First-principles data

orthorhombic Nb2Ni3S8 in Pbam by DFT-r2SCAN -> electronic contribution to the dielectric constant 14.0, phonon contribution to the static permittivity 1.58, real part of the refractive index 3.74, birefringence 0.608, R (below E_g) 0.335, electronic dipole polarizability 47.7 Å³ per formula unit